{"compound": "Si3N4 on polar Al0.25Ga0.75N surfaces", "system": "Ga atom (bonded to 3 N at 1.85 to 1.99 Å; 1.9 Å from the defect's centre; 1.4 Å into the Al0.25Ga0.75N from the interface at the N face (000-1) of Al0.25Ga0.75N) at an N vacancy (charge +1; 0.8 Å into the Al0.25Ga0.75N from the interface at the N face (000-1) of Al0.25Ga0.75N) in a stack", "method": "r2SCAN ΔSCF on HSE06 geometries", "remark": "atoms' shifts narrowly missed their lab check; one small model of the interface", "defect-induced shift in the Ga 2p binding energy of the same atom [eV]": 0.48}
{"compound": "gaseous TiOF", "system": "name: fluorooxotitanium", "method": "binary-encounter-Bethe (BEB) theory on G0W0 levels//ωB97X-D3(BJ)", "remark": "not checked against measurements", "electron-impact total ionization cross section (TICS) at 10 eV [Å²]": 0.0766, "electron-impact total ionization cross section (TICS) at 12 eV [Å²]": 0.279, "electron-impact total ionization cross section (TICS) at 15 eV [Å²]": 1.06, "electron-impact total ionization cross section (TICS) at 20 eV [Å²]": 2.50, "electron-impact total ionization cross section (TICS) at 30 eV [Å²]": 4.41, "electron-impact total ionization cross section (TICS) at 50 eV [Å²]": 6.19}